First-principles data

Q: What does r²SCAN give for Sc5RhPd3Cu (P4/nmm) (remark: the magnetic order is undecided)?
A: The largest atomic moment is 0.34 μB and the magnetisation is 0.05 T.

Task: estimate the r2SCAN+rVV10 result for Zn3TeS2 (Cc, No. 9).
Answer: net moment 0.0 μB per atom

Task: estimate the r2SCAN+rVV10 result for In2SnSe (I-42d).
Answer: net moment 0.0 μB per atom

Task: estimate the r²SCAN result for Re3RuO (P-3m1).
Answer: net moment 0.0 μB per atom

Q: What does r2SCAN+rVV10 give for Li10Ca2Te3Se4 (P-3m1)?
A: The volume is 22 Å³ per atom.

Q: What does r²SCAN give for KNaLa4Ge2Te3 (P3m1, No. 156)?
A: The volume is 34 Å³ per atom.

Q: What does r²SCAN give for ScZr3C3O (Amm2, No. 38)?
A: The bulk modulus is 214 GPa.

Task: estimate the r2SCAN+rVV10 result for PrC16Br2 (Pmma, No. 51).
Answer: energy of formation -0.3 eV per atom

Task: estimate the r²SCAN result for Ti11MoSn6 (P-31m, No. 162).
Answer: shear modulus 52 GPa and Young's modulus 137 GPa

Q: What does LAK give for Sr13Ca27Al2P28 (P3)?
A: The net moment is 0.0 μB per atom.

Task: estimate the band alignment in G0W0 (on r2SCAN's bands) result for the (001) surface of Sr4Sm4Ga3AlO16 (C2) (against: CdTe) (remark: 4f levels left out).
Answer: barrier for electrons from CdTe by G0W0 4.97 eV, barrier for holes from CdTe by G0W0 -0.46 eV and limiting barrier from CdTe by G0W0 -0.46 eV

Task: estimate the r2SCAN+rVV10 result for the (0001) surface of Al5As3S3 (P3m1).
Answer: surface energy 0.1 J/m²